DFT results

Calculations on Ti5B6 [Cmmm] with r²SCAN yield an average linear coefficient of thermal expansion (CTE) at 100 K of 1.4 ppm/K, an average linear coefficient of thermal expansion (CTE) at 200 K of 4.1 ppm/K, an average linear coefficient of thermal expansion (CTE) at 300 K of 5.8 ppm/K, an average linear coefficient of thermal expansion (CTE) at 400 K of 6.8 ppm/K, an average linear coefficient of thermal expansion (CTE) at 500 K of 7.3 ppm/K and an average linear coefficient of thermal expansion (CTE) at 700 K of 7.9 ppm/K.
With r²SCAN, we obtain for Ba3Te2O9 [R-3c] (300 K) a 3rd-order/2nd-order force ratio in percent for thermal displacements with classical statistics of 15, a 4ph percentage of the scattering rate of heat-carrying modes of 13 and a coherence contribution to lattice thermal conductivity in percent of 31.
Calculations on AlRuO4 [P21/c] (600 K) with r²SCAN yield an upper cut-off frequency enclosing 50% of the integrated spectral thermal conductivity κ(ω) for 100 nm grains of 135 cm^-1 and an upper cut-off frequency enclosing 90% of the integrated spectral thermal conductivity κ(ω) for 100 nm grains of 348 cm^-1.
Calculations on Heusler Rh2CuSn [Fm-3m] with r²SCAN yield a room-temperature resistivity of 4.8 μΩ·cm.